compound  space group  theory  remark  average Mn-site bond length (6 nearest neighbors) [Å]
Mn2MoSeTe5  Cm  r²SCAN+rVV10  doubtful  2.713